First-principles data

compound	symmetry	system	functional	remark	result
B2 RhIn	-	Ta substituting for Rh (Ta_Rh), 6.25% Ta substitution	r2SCAN meta-GGA	-	average DOS within approximately ±0.4 eV of the Fermi level 0.510 states/eV per atom
tetragonal Co2 Ge2 Pd1 Pt1	P4mm	neutral Co-on-Pt antisite (Co_Pt), supercell size: 24 atoms	r2SCAN meta-GGA	-	average DOS within approximately ±0.4 eV of the Fermi level 0.541 states/eV per atom; spin polarisation near the Fermi level -56.67 %; total spin magnetic moment of the cell 8.208 μB; largest on-site spin moment 1.501 μB
monoclinic Co8 Cu1 Sc3	Cm	-	r2SCAN meta-GGA	-	average DOS within approximately ±0.4 eV of the Fermi level 0.829 states/eV per atom; spin polarisation near the Fermi level -56.61 %; largest on-site spin moment 1.782 μB
cubic Rh1 Zn7	Fm3̄m	-	DFT-LDA	-	average DOS within approximately ±0.4 eV of the Fermi level 0.344 states/eV per atom
monoclinic Al4 Ge1 Ni1 Ru4	Cm	-	r2SCAN+rVV10	-	average DOS within approximately ±0.4 eV of the Fermi level 0.278 states/eV per atom
Heusler ScNi₂In	-	Ta substituting for Sc (Ta_Sc), 1/8 substitution	DFT (PBEsol)	-	average DOS within approximately ±0.4 eV of the Fermi level 0.668 states/eV per atom
tetragonal Co1 Ti2 Zn1	P4/mmm	-	DFT (PBEsol)	-	average DOS within approximately ±0.4 eV of the Fermi level 1.049 states/eV per atom
hexagonal Ag3 Pt13	P6̄m2	-	DFT (PBEsol)	-	average DOS within approximately ±0.4 eV of the Fermi level 1.106 states/eV per atom
cubic Ir1 Ni1 V6	Pm3̄	-	DFT-LDA	-	average DOS within approximately ±0.4 eV of the Fermi level 1.044 states/eV per atom
6R-TaS₂	-	Ti substituting for Ta (Ti_Ta) (site 1 of 2), 1/8 substitution	rVV10	doubtful: the cells may differ in a second way, such as a distortion that only some of them made, so their differences needn't come from the stated change	average DOS within approximately ±0.4 eV of the Fermi level 0.525 states/eV per atom
trigonal Ag4 Co3 Cu5	P3m1	Cd substituting for Cu (Cd_Cu) (site 2 of 5), 20% Cd substitution	HISS	-	average DOS within approximately ±0.4 eV of the Fermi level 0.237 states/eV per atom; spin polarisation near the Fermi level -7.62 %; largest on-site spin moment 2.393 μB
Ru2Al3	I4/mmm	In substituting for Ru, 1 in 10	HSE06 hybrid DFT	-	average DOS within approximately ±0.4 eV of the Fermi level 0.206 states/eV per atom
Ag1 F12 P2	-	freestanding sheet	HSE06 hybrid DFT	doubtful: the average over energy may be far from the value at the Fermi level itself, and can even change the other way	average DOS within approximately ±0.4 eV of the Fermi level 0.175 states/eV per atom
Ca2Ag5Zn5	Pmmm	-	r2SCAN+rVV10	-	average DOS within approximately ±0.4 eV of the Fermi level 0.410 states/eV per atom
tetragonal Al1 Mn3 V2	P4/mmm	Ni substituting for Mn (Ni_Mn) (next to 6 Mn and 8 V), 1/12 substitution	r2SCAN meta-GGA	doubtful	average DOS within approximately ±0.4 eV of the Fermi level 0.609 states/eV per atom; spin polarisation near the Fermi level -61.80 %; total spin magnetic moment of the cell 5.307 μB; largest on-site spin moment 2.188 μB
tetragonal Ru1 Sn2	I4/mcm	Pt substituting for Sn (Pt_Sn), 1/16 substitution	OFR2	-	average DOS within approximately ±0.4 eV of the Fermi level 0.652 states/eV per atom